Computed values

KPt<sub>2</sub>Se<sub>3</sub> [R-3m] | r2SCAN meta-GGA | density 7.164 g/cm³ | mean NN distance 2.613 Å | a-axis length 7.421 Å | cell parameter along the c axis 19.43 Å | avg. NN distance at the K site (19 neighbors) 3.918 Å
Ca<sub>6</sub>Sn<sub>2</sub>NF [Fm-3m] | HSE06 hybrid DFT | density 3.592 g/cm³ | mean NN distance 2.600 Å | a-axis length 9.812 Å | average bond length from Sn to its 12 closest atoms 3.470 Å
ordered Sc<sub>0.25</sub>Ga<sub>0.25</sub>Al<sub>0.5</sub>N [P-42m] | GGA-PBEsol | density 4.017 g/cm³ | mean NN distance 1.938 Å | a-axis length 4.511 Å | cell parameter along the c axis 4.563 Å | avg. NN distance at the Sc site (4 neighbors) 2.052 Å
NbCu2Pt [P4/mmm] | r2SCAN meta-GGA | density 11.96 g/cm³ | mean NN distance 2.659 Å | a-axis length 3.761 Å | cell parameter along the c axis 4.075 Å | avg. NN distance at the Cu site (12 neighbors) 2.735 Å
SnZn<sub>3</sub>Se<sub>3</sub>Te [P3m1] | r2SCAN meta-GGA | density 5.239 g/cm³ | mean NN distance 2.548 Å | a-axis length 4.059 Å | cell parameter along the c axis 15.09 Å | avg. NN distance at the Sn site (4 neighbors) 3.037 Å
B1 common salt, +2.4% (110) biaxial strain | r2SCAN meta-GGA | density 2.157 g/cm³ | mean NN distance 2.806 Å | shortest Cl nearest-neighbour distance 2.806 Å | maximum first-shell bond length around chlorine 2.860 Å | strain perpendicular to the (110) plane -1.526 % [lab value: unstrained NaCl (rock salt, Fm-3m): density = 2.2 g/cm³ (290 K)]
CuAgGa<sub>2</sub>S<sub>2</sub>Se<sub>2</sub> [P1] | r2SCAN meta-GGA | density 5.125 g/cm³ | mean NN distance 2.351 Å | a-axis length 5.643 Å | b lattice parameter 5.648 Å | cell parameter along the c axis 6.685 Å | avg. NN distance at the Ga site (4 neighbors) 2.363 Å
Ca<sub>2</sub>PtBi<sub>3</sub> [R32] | GGA-PBEsol | density 8.830 g/cm³ | mean NN distance 3.007 Å | a-axis length 7.735 Å | cell parameter along the c axis 19.65 Å | average bond length from Ca to its 6 closest atoms 3.258 Å | average bond length from Pt to its 6 closest atoms 3.015 Å
Sr<sub>2</sub>AgCu [R3m] | r2SCAN meta-GGA | density 4.234 g/cm³ | mean NN distance 2.937 Å | a-axis length 4.504 Å | cell parameter along the c axis 23.22 Å | avg. NN distance at the Ag site (3 neighbors) 2.601 Å
zinc metasilicate ilmenite | r2SCAN meta-GGA | density 5.241 g/cm³ | mean NN distance 1.811 Å | a-axis length 4.748 Å | cell parameter along the c axis 13.77 Å | avg. NN distance at the Si site (6 neighbors) 1.791 Å [lab value: density = 5.253 g/cm³ (ilmenite, X-ray density, powder X-ray diffraction), a = 4.746, c = 13.757 Å (ilmenite)]
Al<sub>2</sub>In<sub>2</sub>NAsSb<sub>2</sub> [Fmm2] | r2SCAN meta-GGA | density 5.232 g/cm³ | mean NN distance 2.272 Å | a-axis length 8.156 Å | b lattice parameter 8.355 Å | cell parameter along the c axis 11.48 Å | avg. NN distance at the N site (4 neighbors) 2.090 Å
Ag2O [Cmcm] | r2SCAN meta-GGA | density 8.147 g/cm³ | mean NN distance 2.159 Å | average bond length from Ag to its 2 closest atoms 2.183 Å [lab value: Ag2O (cubic, Pn-3m): density = 7.22 g/cm³ (298 K)]